Formula, Case, Theory, Remark, Share of the named motion in the band [%]
amorphous SiO2 surface with 4.1 OH groups per nm², "band of the Hf-N stretch of N bonded to two C and Hf (mixed with the skeletal bend at N bonded to two C and Hf; one mode per cell) at the reacting site after the step O-H* + O-Hf(C5H5)(NMe2)2* → (O)2Hf(C5H5)(NMe2)* + HNMe2 (earlier: HfCp(NMe2)3 binds at O-H and loses NMe2 as HNMe2), lateral cell size 1.5 nm²", r²SCAN+rVV10, "one small patch, and a learned potential made the glass; the product may have lower forms; less sure, as it couples to atoms that were held", 46